Calculations on the HfCl⁺ + NH3 + 2e⁻ channel in electron ionization of gas-phase HfCl(NH3) with r2SCAN-D4//ωB97X-D3(BJ) (remark: not checked against measurements) yield a 0 K thermochemical limit for the reaction of 8.02 eV.